| compound | space group | system | method | remark | result |
|---|---|---|---|---|---|
| a-HfO2/a-Al2O3 stack | - | Hf atom (bonded to 1 H at 1.91 Å and 6 O at 2.04 to 2.19 Å; bonded to the added H; 3.3 Å into the amorphous HfO2 from the interface) at interstitial H (charge -1; 3.5 Å into the amorphous HfO2 from the interface) in a stack | r²SCAN ΔSCF on HSE06 geometries | atoms' shifts narrowly missed their lab check; one small model of the interface; includes a wider rearrangement of the stack; the frozen core made Hf's shifts 21% too large in test molecules | Hf 4f BE shift vs. the same atom without the defect -0.53 eV |
| monoclinic HfO2(001) on amorphous SiO2 | - | Hf atom (bonded to 6 O at 2.04 to 2.31 Å; 2.0 Å from the defect's centre; 3.9 Å into the monoclinic HfO2 from the interface) at an O vacancy (charge -2; 2.5 Å into the monoclinic HfO2 from the interface) in a stack | HSE06 ΔSCF | atoms' shifts narrowly missed their lab check; one small model of the interface; the frozen core made Hf's shifts 21% too large in test molecules | Hf 4f core-level shift relative to the mean binding energy inside the defect-free monoclinic HfO2 -2.42 eV |
| amorphous HfO2 on amorphous In2O3 | - | Hf atom (bonded to 6 O at 1.94 to 2.45 Å and 1 S at 2.74 Å; bonded to the added S; 3.4 Å into the amorphous HfO2 from the interface) at an O vacancy with added S (charge +2; 2.6 Å into the amorphous HfO2 from the interface) in a stack | PBEsol ΔSCF on HSE06 geometries | atoms' shifts narrowly missed their lab check; one small model of the interface; includes a wider rearrangement of the stack; the frozen core made Hf's shifts 21% too large in test molecules | Hf 4f XPS peak shift toward higher binding energy from the average position inside the amorphous HfO2 before the defect is introduced -0.34 eV; hafnium 4f chemical shift excluding final-state screening, referred to the average photoemission line inside the amorphous HfO2 film without the defect -0.22 eV; Hf 4f final-state shift, referenced to the mean peak position in the interior of the pristine amorphous HfO2 -0.12 eV |
| a-Hf0.5Zr0.5O2/a-SiO2 stack | - | Hf atom (bonded to 6 O at 1.99 to 2.15 Å; 3.7 Å from the defect's centre; 3.3 Å into the amorphous Hf0.5Zr0.5O2 from the interface) at interstitial H (charge +1; 4.6 Å into the amorphous Hf0.5Zr0.5O2 from the interface) in a stack | PBEsol ΔSCF on HSE06 geometries | atoms' shifts narrowly missed their lab check; one small model of the interface; the frozen core made Hf's shifts 21% too large in test molecules | Hf 4f XPS peak shift toward higher binding energy from the average position inside the amorphous Hf0.5Zr0.5O2 before the defect is introduced -0.06 eV; hafnium 4f chemical shift excluding final-state screening, referred to the average photoemission line inside the amorphous Hf0.5Zr0.5O2 film without the defect -0.15 eV; Hf 4f final-state shift, referenced to the mean peak position in the interior of the pristine amorphous Hf0.5Zr0.5O2 0.09 eV |
| Mo(110)/m-HfO2(010)/Mo(110) (+5.6 O/nm²) | - | Hf atom (bonded to 7 O at 1.98 to 2.31 Å; bonded to the added O; 2.7 Å into the monoclinic HfO2(010) from the electrode's outer plane) at interstitial O (1.5 Å outside the electrode's outer plane) in a stack | LAK ΔSCF on r²SCAN geometries | atoms' shifts narrowly missed their lab check; one small model of the interface; the shift's zero is unsure by a few tenths of an eV; the frozen core made Hf's shifts 21% too large in test molecules | Hf 4f core-level shift relative to the mean binding energy 3 to 5.5 Å from the metal in defect-free monoclinic HfO2(010) -0.70 eV |
| HfZrO4 | Pc | La on Zr's site next to interstitial H, polar orthorhombic phase, Hf and Zr in alternate (001) planes, charge -2, atom: Hf with 7 O at 2.01 to 2.26 Å and 1 H at 2.04 Å, 2.0 Å from the defect | PBEsol ΔSCF on r²SCAN geometries | such values missed their lab check, which had only other elements; the frozen core may make Hf's shifts 10 to 20% too large | ΔBE(Hf 4f) vs. defect-free bulk -0.53 eV |
| a-HfO2/a-InGaZn4O7 stack | - | Hf atom (bonded to 6 O at 1.91 to 2.41 Å; 4.2 Å from the defect's centre; 4.1 Å into the amorphous HfO2 from the interface) at an O vacancy with added H (charge +3; 5.1 Å into the amorphous HfO2 from the interface) in a stack | PBEsol ΔSCF on HSE06 geometries | atoms' shifts narrowly missed their lab check; one small model of the interface; includes a wider rearrangement of the stack; atoms move off their sites; the passivant doesn't stay bonded at the defect; the defect has rebonded away from its first site; the frozen core made Hf's shifts 21% too large in test molecules | Hf 4f XPS peak shift toward higher binding energy from the average position inside the amorphous HfO2 before the defect is introduced 0.33 eV; hafnium 4f chemical shift excluding final-state screening, referred to the average photoemission line inside the amorphous HfO2 film without the defect 0.31 eV; Hf 4f final-state shift, referenced to the mean peak position in the interior of the pristine amorphous HfO2 0.02 eV |
| amorphous HfO2 on amorphous InGaZnO4 | - | Hf atom (bonded to 8 O at 1.99 to 2.49 Å; 2.0 Å from the defect's centre; 5.3 Å into the amorphous HfO2 from the interface) at an O vacancy (charge +2; 3.7 Å into the amorphous HfO2 from the interface) in a stack | HSE06 ΔSCF | atoms' shifts narrowly missed their lab check; one small model of the interface; includes a wider rearrangement of the stack; the frozen core made Hf's shifts 21% too large in test molecules | Hf 4f XPS peak shift toward higher binding energy from the average position inside the amorphous HfO2 before the defect is introduced 0.47 eV |
| monoclinic HfO2 | P21/c | S-Cu pair (S_O–Cu_i), charge +1, on the O site with 3 Hf at 2.04 to 2.14 Å, atom: Hf with 6 O at 2.06 to 2.31 Å, 1 S at 2.43 Å and 1 Cu at 2.66 Å, 2.4 Å from the defect | r²SCAN ΔSCF | such values missed their lab check, which had only other elements; the frozen core may make Hf's shifts 10 to 20% too large | ΔBE(Hf 4f) vs. defect-free bulk -0.09 eV; initial-state contribution to the Hf 4f core-level shift relative to the perfect crystal 0.14 eV; final-state relaxation contribution to the Hf 4f BE shift from the perfect-lattice value -0.23 eV |
| TiN(001)/m-HfO2(010)/TiN(001) stack with 3.7 extra O atoms per nm² | - | Hf atom (bonded to 6 O at 1.99 to 2.27 Å; 3.4 Å from the defect's centre; 3.5 Å into the monoclinic HfO2(010) from the electrode's outer plane) at La on Hf's site (2.8 Å into the monoclinic HfO2(010) from the electrode's outer plane) in a stack | r²SCAN ΔSCF | atoms' shifts narrowly missed their lab check; one small model of the interface; the frozen core made Hf's shifts 21% too large in test molecules | Hf 4f BE shift vs. the same atom without the defect -0.32 eV |